Simulation summary

* monoclinic Ca5La4Mg (space group P2/m): DFT-r2SCAN (remark: doubtful: the cell and its end members may not have kept one structure) energy relative to the composition-weighted average of Ca3La2 and Mg3La2 in their R-3m forms 1.359 meV/atom